{"compound": "U2Ce3O10", "space_group": "Immm", "method": "r2SCAN+U", "theoretical electronic band gap [eV]": 0.00}
{"compound": "Ta2Hf2Mg3S8", "space_group": "P2/m", "method": "GGA-PBEsol", "theoretical electronic band gap [eV]": 0.00}
{"compound": "Cs2NaAlF6", "space_group": "Fm-3m", "method": "r2SCAN0", "theoretical electronic band gap [eV]": 10.63}
{"compound": "Cs2Co2O5", "space_group": "R-3m", "method": "r2SCAN+rVV10", "theoretical electronic band gap [eV]": 1.21}
{"compound": "RhNiBa2O6", "space_group": "Fm-3m", "method": "GGA-PBE", "theoretical electronic band gap [eV]": 0.00}
{"compound": "RhSeI", "space_group": "P3m1", "method": "r2SCAN+D4", "theoretical electronic band gap [eV]": 0.33}
{"compound": "lutetium oxide fluoride", "space_group": "R-3m", "method": "DD-r2SCANH with spin-orbit coupling", "theoretical electronic band gap [eV]": 8.55}
{"compound": "bismuth selenide bromide", "space_group": "P3m1", "lab value": "BiSeBr (Pnma): optical gap 1.5 eV (light polarised E parallel to c)", "method": "HSE06 hybrid DFT", "theoretical electronic band gap [eV]": 1.85}